Simulation summary

At the RPBE on rescaled r²SCAN geometries level, (111) cleavage through a layer of substitutional Ru on Rh sites in cubic Rh (rhodium) [Fm-3m] (Γ_Ru = 4.0 nm⁻² (1 per 4 primitive 2D cells), cell charge q = 0, cleaved between atomic planes spaced by 2.19 Å) (remark: the same calculation in r2SCAN missed its lab check; may be of another magnetic state) shows a change in relaxed cleavage energy per ruthenium atom (energy of segregation from the crystal to the cleaved surface, negative means embrittlement) of 0.27 eV and a relative change in relaxed work of separation with respect to the pure crystal of 4.6 %.